Simulation summary

Q: What does r2SCAN give for an In atom (bonded to 6 O; 2.29 Å from the defect) at an O vacancy (charge +2; the missing O was bonded to 1 In, 1 Ga and 2 Zn; nearest metals Zn at 1.6 Å, In at 2.3 Å, Zn at 2.3 Å, Ga at 2.7 Å and In at 3.4 Å) in amorphous InGaZnO4 quenched at 270 K/ps (remark: not checked against measurements; a learned potential made the glass; without the cell's charged background, about 0.2 eV higher per unit of positive charge; with the core hole its sign may differ)?
A: The initial-state In 1s binding-energy shift (relative to its element's mean in the defect-free film) is 0.23 eV and the initial-state In 1s binding-energy shift (relative to the same atom without the defect) is 0.02 eV.